First-principles data

The close-packed steps (A and B in turn) on the (0001) surface of Ti [P63/mmc] (unreconstructed, one layer high, from the vicinal (0 1 -1 11) surface with terraces 13.8 Å wide, mean of two alternating steps) was studied in DFT-PBEsol, where its step relaxation energy per period (unrelaxed minus relaxed) equals 68 meV, its number of missing neighbors within 3.41 Å per step period, in excess of those of the terraces equals 2, its periodicity L along the step direction equals 2.90 Å and its step height equals 2.30 Å. Within DFT-PBEsol, an open-type step running in the [11-2] direction on the (111) facet with titanium termination of TiN (titanium mononitride) [Fm-3m, no. 225] ((7 11 9) vicinal, unreconstructed one-layer step, 13.4 Å wide terraces, next-to-lowest PBEsol energy edge termination at midpoint chemical potentials, least-coordinated Ti having 2 neighbours, no excess of either element) is found to have a step relaxation energy per period (unrelaxed minus relaxed) of 370 meV, a number of missing neighbors within 2.53 Å per step period, in excess of those of the terraces of 2, a periodicity L along the step direction of 5.16 Å and a step height of 2.43 Å.